DFT results

monoclinic hafnium(IV) oxide [P21/c, #14], C substituting for O adjacent to Sn substituting for Hf by PBE0 (remark: some electrons of C_O–Sn_Hf(-4) may be the host's own) -> binding energy of the complex for C(O)′′ + Sn(Hf)′′ -> (C(O)-Sn(Hf))′′′′ (isolated defects minus complex) -1.12 eV
alpha-aluminum(III) oxide [R-3c, #167], C substituting for O adjacent to Ga substituting for Al by HSE06 hybrid DFT -> binding energy of the complex for C(O)^{×} + Ga(Al)^{×} -> (C(O)-Ga(Al))^{×} (isolated defects minus complex) 0.30 eV
monoclinic zirconium(IV) oxide [P21/c, #14], N substituting for O adjacent to a H interstitial by PBE0 (remark: N_O–H_i(+6) may not be converged) -> binding energy of the complex for N(O)^{•••••} + H(i)^{•} -> (N(O)-H(i))^{••••••} (isolated defects minus complex) -0.58 eV
beta-gallium sesquioxide, Al substituting for Ga adjacent to a missing Ga atom by HSE06 hybrid DFT (remark: Al_Ga–v_Ga can rearrange into a lower defect; v_Ga can rearrange into a lower defect) -> binding energy of the complex for Al(Ga)^{×} + v(Ga)^{×} -> (Al(Ga)-v(Ga))^{×} (isolated defects minus complex) -0.09 eV, binding energy of the complex for Al(Ga)^{×} + v(Ga)′ -> (Al(Ga)-v(Ga))′ (isolated defects minus complex) 0.03 eV, binding energy of the complex for Al(Ga)^{×} + v(Ga)′′′ -> (Al(Ga)-v(Ga))′′′ (isolated defects minus complex) 0.07 eV